DFT results

At the HSE06 on r2SCAN geometries level, an O atom (neighbours Ga at 1.86 Å (which has 4 O), Zn at 2.07 Å (4 O), Ga at 2.18 Å (5 O), In at 2.27 Å (5 O); 2.53 Å from the defect) at an O vacancy (charge +1; the missing O was bonded to 1 In, 1 Ga and 1 Zn; nearest metals Ga at 1.8 Å, In at 2.1 Å, Zn at 2.7 Å, Zn at 3.0 Å and Ga at 3.4 Å) in amorphous form of InGaZnO4 (remark: a learned potential made the glass; this form is never the stable one in HSE06) shows an atomic s spin population ρ_s in the PAW sphere of 0.012 electrons and a p-projected spin density integrated over the atomic PAW sphere of 0.068 electrons. At the rev-vdW-DF2//r2SCAN+rVV10 level, the reaction O-H* + Mo(NtBu)2(NMe2)2 → O-Mo(NtBu)2(NMe2)* + HNMe2 (Mo(NtBu)2(NMe2)2 = bis(tert-butylimido)bis(dimethylamido)molybdenum) at a full inhibitor layer of trimethoxy(propyl)silane (bound by Si(nPr)(OMe)3 + H* → SiC5H13O2* + CH4O; 2.8 per nm²) on non-crystalline SiO2 with 4.1 surface OH groups per square nanometer (cell footprint 1.45 nm²) (remark: not checked against measurements; from a constrained structure, not a true saddle; one patch of a glass that a learned potential made; the slab has a lower form) shows a TS energy relative to separated reactants of 4.67 eV and a reaction barrier from the adsorbed state of 5.36 eV. At the r2SCAN+rVV10 level, the reaction Zr(NMe2)4 → ZrC8H24N4(H)* (in which the surface's O-H bond parts, with what it took from the surface in brackets; Zr(NMe2)4 = tetrakis(dimethylamido)zirconium) on non-crystalline HfO2 with 6.7 surface OH groups per square nanometer (cell footprint 1.19 nm²) (remark: not checked against measurements; one patch of a glass that a learned potential made) shows a reaction energy with the products still adsorbed, referenced to the separated reactants of -3.01 eV. According to LDA, TiO2 in its rutile form (pseudomorphic (101) layer, equibiaxial strain 0%, crystal symmetry P42/mnm) (remark: not checked against measurements) has an E(strained) − E(stress-free) of 0.0 meV per formula unit and a mean in-plane stress (positive for tension) of 0.0 GPa.